Simulation summary

formula & space group & case & functional & minimum direct G0W0 band gap (r2SCAN starting point) [eV] & smallest vertical gap minus band gap by single-shot GW on r2SCAN orbitals [eV] & lab value \\
\hline
orthorhombic Ca$_2$Ge & - & start: r²SCAN & G0W0@r²SCAN & 0.92 & 0.00 & - \\
ZrSnO$_4$ & P2/c & start: r²SCAN & G0W0@r²SCAN & 5.79 & 0.09 & - \\
double perovskite Ba$_2$ScNbO$_6$ & - & start: r²SCAN & G0W0@r²SCAN & 4.64 & 0.00 & - \\
In2SnTe & I-42d & start: r²SCAN & G0W0@r²SCAN & 0.45 & 0.00 & - \\
Ca$_5$Al$_2$Sb$_6$ & Pbam & start: r²SCAN & G0W0@r²SCAN & 0.83 & 0.00 & band gap 0.5 eV \\
BaLaGaO$_4$ & P2$_1$2$_1$2$_1$ & start: r²SCAN & G0W0@r²SCAN & 6.28 & 0.00 & - \\
HfTeO5 & C2/c & start: r²SCAN & G0W0@r²SCAN & 4.87 & 0.14 & - \\
NaAlP2S6 & P-31c & start: r²SCAN & G0W0@r²SCAN & 4.55 & 0.34 & - \\